* M-type gadolinium orthotantalate(110) surface in C2/c, 9.6 Å slab: N12 magnetic moment 1.17 μB per atom
* intermetallic FePd₂Cu in I4/mmm: HISS (remark: doubtful: the cells may be in different spin or electronic states, so their differences needn't come from the stated change) magnetic moment 1.04 μB per atom
* EuHgPb in P63mc: HSEsol magnetic moment 2.34 μB per atom
* KH₂MnPO₅(100) surface in Pmn2₁, 5.7 Å slab: LDA+U (remark: not the ground state) magnetic moment 0.50 μB per atom
* intermetallic FeCoPtNi(100) surface in I4̄m2, 7.3 Å slab: HISS (remark: doubtful: the cells may be in different spin or electronic states, so their differences needn't come from the stated change) magnetic moment 1.68 μB per atom
* rubidium nickel oxide Rb₄NiO₄ in C2/m, (010) face, 6.3 Å slab: r²SCAN+rVV10 magnetic moment 0.22 μB per atom
* intermetallic Rh₅CoAl₄(110) surface in P4/mmm, 6.3 Å slab: vdW-DF magnetic moment 0.30 μB per atom
* KOsOBr₄ in C2/m, two-dimensional (2D) nanosheet, 2 layers thick: LDA (remark: doubtful) magnetic moment 0.00 μB per atom
* Cr₂TeO₆(001) surface in P4₂/mnm, 4.6 Å slab: HSE06 magnetic moment 0.67 μB per atom
* intermetallic Co₂Pt, thin film exposing the (001) face, thickness ≈ 11 Å: WC magnetic moment 1.36 μB per atom
* intermetallic HfMnIrRh(110) surface in F4̄3m, 4.4 Å slab: HSE06 magnetic moment 1.18 μB per atom
* yttrium copper manganese telluride YCuMnTe₃ in Cmcm, two-dimensional (2D) nanosheet, 1L: HSE06 magnetic moment 0.83 μB per atom